First-principles data

When the band of the twist of CH2 bonded to C and Si (mixed with the rock of CH3 bonded to C; the higher in wavenumber of 2 such; one mode per cell) at the reacting site after the step O-H* + O-Si(nPr)Cl2* → (O)2Si(nPr)Cl* + HCl (earlier: Si(nPr)Cl3 binds at O-H and loses Cl as HCl) on amorphous SiO2 with 4.1 OH per nm² (1.5 nm² cell) is calculated with rev-vdW-DF2 (remark: not checked against measurements; one small patch, and a learned potential made the glass; the product may have lower forms), the IR band intensity per simulation cell (electric field along the surface normal) is 0.5 km/mol. We ran GGA-PBEsol on the band of the umbrella of CH3 bonded to N (mixed with the antisymmetric deformation of CH3 bonded to Si; 2 modes per cell) at the reacting site after the step SiMe3* → SiMe2* + Me* (earlier: SiMe3(NMe2) dissociates at its bond to NMe2) on bare iridium (111) substrate (cell area 1.0 nm²) (remark: not checked against measurements; the product may have lower forms) and found that its IR band intensity per simulation cell (electric field along the surface normal) is 1.4 km/mol. When the band of the bend of OH bonded to Ga and Ti (the lower in wavenumber of 2 such; one mode per cell) at the reacting site after the step O-H* + TiCl4 → O-TiCl3* + HCl on a-InGaZnO₄ (6.9 OH/nm²) (cell area 1.2 nm²) is calculated with GGA-PBEsol (remark: not checked against measurements; one small patch, and a learned potential made the glass; the product may have lower forms; rough, from few k-points), the integrated IR absorption intensity per cell, summed over both in-plane polarisations is 64 km/mol. When the band of the symmetric Mo-C stretch of CH bonded to two C and Mo (one mode per cell) at the reacting site after the step aniline → NHPh* + H* (aniline dissociates at a bond to H) on bare Mo(110) (1.1 nm² cell) is calculated with rev-vdW-DF2 (remark: not checked against measurements; the product may have lower forms), the IR band intensity per simulation cell (electric field along the surface normal) is 0.5 km/mol. When the band of the O-H stretch of weakly hydrogen-bonded OH bonded to two Hf (the lower in wavenumber of 2 such; one mode per cell) at the reacting site after the step O-H* + (O)2HfCl2* → (O)3HfCl* + HCl (earlier: HfCl4 binds at O-H and loses Cl as HCl, then the grafted group loses Cl as HCl to another O-H; one surface proton had also moved) on hydroxylated monoclinic HfO₂(001) slab carrying 7.6 bridging OH groups per square nanometer (cell area 1.1 nm²) is calculated with r2SCAN+rVV10 (remark: not checked against measurements; the product may have lower forms), the IR band intensity per simulation cell (electric field along the surface normal) is 8.2 km/mol. When the band of the C-C stretch of CH bonded to two C and Hf (mixed with the rock of CH3 bonded to N; the lower in wavenumber of 2 such; one mode per cell) at the reacting site after the step HfCp(NMe2)3 → Hf(C5H5)(NMe2)2* + NMe2* on bare Si(100), with buckled dimers (p(2×2)) (1.2 nm² cell) is calculated with GGA-PBEsol (remark: not checked against measurements; the product may have lower forms; rough, from few k-points), the integrated IR absorption intensity per cell, summed over both in-plane polarisations is 1.6 km/mol. We ran rev-vdW-DF2 on the band of the symmetric Si-C stretch of CH3 bonded to Si (one mode per cell) at the reacting site after the step SiMe3(NMe2) → SiMe3* + NMe2* on hexagonal-phase La₂O₃(0001), bare (cell area 1.2 nm²) (remark: not checked against measurements; the product may have lower forms) and found that its IR band intensity per simulation cell (electric field along the surface normal) is 0.2 km/mol. When the band of the Ga-N stretch of N bonded to two C and Ga (mixed with the skeletal bend at N bonded to two C and Ga; the higher in wavenumber of 2 such; one mode per cell) at the reacting site after the step SiMe3(NMe2) → SiMe3* + NMe2* on bare GaAs(110) (cell area 1.4 nm²) is calculated with GGA-PBEsol (remark: not checked against measurements; the product may have lower forms; rough, from few k-points), the integrated IR absorption intensity per cell, summed over both in-plane polarisations is 10 km/mol. When the band of the scissor of NH2 bonded to Si (mixed with the scissor of NH2 bonded to Hf and Si; 3 modes per cell) at the reacting site after the step N-H* + HfCl4 → N-HfCl3* + HCl on NH₂/NH-terminated amorphous Si₃N₄ (4.3 NH₂/nm², 4.3 NH/nm²) (cell area 1.2 nm²) is calculated with rev-vdW-DF2 (remark: not checked against measurements; one small patch, and a learned potential made the glass; the product may have lower forms), the IR band intensity per simulation cell (electric field along the surface normal) is 39 km/mol. When the band of the skeletal bend at N bonded to two C and two Ru (mixed with the antisymmetric Ru-N stretch of N bonded to two C and two Ru; the 2nd highest in wavenumber of 3 such; one mode per cell) at the reacting site before the step NMe2* → NMe* + CH3* (earlier: NMe2 is adsorbed alone) on bare ruthenium (0001) substrate (cell area 1.0 nm²) is calculated with rev-vdW-DF2 (remark: not checked against measurements), the IR band intensity per simulation cell (electric field along the surface normal) is 0.0 km/mol. We ran rev-vdW-DF2 on the band of the symmetric N-C stretch of CH3 bonded to N (one mode per cell) at the reacting site after the step SiMe3(NMe2) → SiMe3* + NMe2* on O/W(110) (2×1), 0.5 ML in threefold hollow sites (cell area 1.1 nm²) (remark: not checked against measurements; the product may have lower forms) and found that its IR band intensity per simulation cell (electric field along the surface normal) is 12 km/mol.